With HSE12, we obtain for Co2HfSc2Zr2 (P1) (remark: doubtful: it includes the strain energy of another functional's geometry) an energy of mixing from Sc2Zr3Co2 and Sc2Hf3Co2 in the C2/m structure of 0.773 meV/atom.
With WC, we obtain for Co4Hf3Sc4Zr3 (P-1) (remark: doubtful: it includes the strain energy of another functional's geometry) an energy of mixing from Sc2Zr3Co2 and Sc2Hf3Co2 in the C2/m structure of 2.048 meV/atom.